Calculations on an In atom (neighbours O at 2.15, 2.16, 2.19, 2.19, 2.26 and 2.35 Å; nearest metal In at 3.30 Å; 4.85 Å from the defect) at an O vacancy (charge +1; the missing O was bonded to 1 In, 1 Ga and 2 Zn; nearest metals In at 1.7 Å, Ga at 2.0 Å, Zn at 2.3 Å, Zn at 2.6 Å and Ga at 3.5 Å) in a-InGaZnO4 (cooling rate 3 K/ps) with r2SCAN (remark: not checked against measurements; a learned potential made the glass; this method's Ga and In couplings were 30 to 70% too small in two measured radicals; the isotropic part lacks core polarization; this form is never the stable one in HSE06) yield an isotropic hyperfine parameter a for In-115 of 57.8 MHz, an A_min(¹¹⁵In) (hyperfine principal value of smallest magnitude) of 57.2 MHz, a principal value of A(¹¹⁵In) with the second-largest magnitude of 57.2 MHz and a principal hyperfine parameter A_ii of ¹¹⁵In (largest in magnitude) of 58.9 MHz.